Computed values

HSE06 run on N_O+H near the a-SiO2/a-InGaZnO4 interface (model 2), distance from interface 1 into the amorphous SiO2: 1.8 Å (remark: one site in one model; the passivant doesn't stay bonded at the defect; not checked against measurements) finished: binding energy E_b referenced to an isolated H atom, positive for a bound state, with the defect charge unchanged at +2 = 4.25 eV, binding energy E_b referenced to an isolated H atom, positive for a bound state, with the defect charge unchanged at +1 = 4.10 eV, dissociation energy for release of a free H atom, E_F = E_VBM of a-InGaZnO4 = 4.87 eV
r²SCAN run on Al on In's site with added H near the interface of amorphous Al2O3 on amorphous In3GaZn2O8, 0.1 Å into the amorphous Al2O3 from interface 1 (remark: one site in one model; its depth differs with its charge; not checked against measurements) finished: binding energy E_b referenced to an isolated H atom, positive for a bound state, with the defect charge unchanged at +2 = 4.16 eV
r²SCAN run on Si_db + H (site back-bonded to three Si) near the interface of a SiO2 film on a Si(001) substrate, located in Si, interface 2 at a distance of 0.8 Å (remark: one site in one model; a lower structure may be missing; the same calculation in HSE06 missed its lab check) finished: binding energy E_b referenced to an isolated H atom, positive for a bound state, with the defect charge unchanged at 0 = 3.42 eV, hydrogen binding energy referenced to the free atom for a Fermi level at the silicon valence band edge (positive when bound) = 3.42 eV, energy required to remove H as a free atom with E_F at the center of the Si bandgap = 3.42 eV, dissociation energy to release a free H atom with the Fermi level at the CBM of Si (positive if bound) = 3.24 eV
r²SCAN run on amorphous Al2O3/bixbyite In2O3(001) heterostructure containing a near-interface Sn_In center with extra H, depth into In2O3 (bixbyite) from interface 1: 6.6 Å (remark: one site in one model; not checked against measurements) finished: H binding energy (relative to the isolated atom, positive means bound) with the electron chemical potential at the VBM of In2O3 (bixbyite) = 3.86 eV, energy gain on capture of a neutral H atom from vacuum (Fermi level at the gap centre of In2O3 in the bixbyite structure, positive if exothermic) = 3.02 eV, binding energy relative to an isolated H atom with the Fermi level at the conduction band minimum of bixbyite In2O3 (positive = bound) = 2.19 eV